Calculated properties

Calculations on V2WNbGe2 (P4mm, tetragonal) with PET-MAD-S 1.6 (machine-learned potential) (remark: without LO-TO splitting) yield a maximum zone-center phonon frequency (no LO-TO splitting) of 324 cm⁻¹. Calculations on MoHfS2Te2 (P3m1, trigonal) with rVV10 yield an atomic volume of 24.3 A^3/atom. With DFT (LDA), we obtain for BTeF (P3m1, trigonal) a calculated minimum vertical band gap of 2.604 eV. Calculations on Sn2PtCuSr (I-4m2, tetragonal) with optPBE-vdW yield a density of states within about 0.2 eV of the Fermi energy of 0.486 states/eV per atom. Calculations on AlTiC (P4/nmm, tetragonal) with WC (remark: doubtful: it includes the strain energy of another functional's geometry) yield an E_form of -0.50 eV per atom. With SCAN+rVV10, we obtain for NiSc2As (Amm2, orthorhombic) ((001) biaxial strain, ε = -3%) an atomic volume of 16.7 A^3/atom. With hybrid DFT (HSE06), we obtain for ordered In1.5Ga0.5NSb (C2/m, monoclinic) a lowest optical phonon frequency at Γ (imaginary shown as negative) of -129.4 cm⁻¹. With HSE06+D3(BJ), we obtain for H2GaBr5 (P1, triclinic) a me* of 0.63 m_e. Calculations on GaTlLi2Te4 (I-4, tetragonal) (+2% [001] uniaxial strain) with hybrid DFT (HSE06) yield a calculated band gap Eg of 1.67 eV. Calculations on TaScN2O (Ima2, orthorhombic) with DFT (PBEsol) yield an atomic volume of 11.5 A^3/atom. Calculations on Lu2YMgO (P4/mmm, tetragonal) with DFT (r2SCAN) yield a resistivity ρ at 300 K of 35.6 micro-ohm cm. With DFT (PBEsol), we obtain for Pb3PtLa (I4mm, tetragonal) a lowest optical phonon frequency at Γ (imaginary shown as negative) of 29.46 cm⁻¹. With HSE06+BSE, we obtain for Na2CaPbCl6 (R3) a binding energy of the first direct exciton of 1.041 eV, a lowest bright exciton energy of 4.363 eV and an index of refraction n at a wavelength of 589 nm accounting for electron-hole attraction of 1.984. With r2SCAN+D3(BJ), we obtain for ordered Ba0.5Sr0.5SO4 (R-3, rhombohedral) an atomic volume of 14.3 A^3/atom. Calculations on LiSeS7 (Cm, monoclinic) with DFT (LDA) yield an E_form of -0.24 eV per atom. With DFT (r2SCAN), we obtain for TiCa2GeO6 (Fm-3m, cubic) a calculated band gap Eg of 3.26 eV.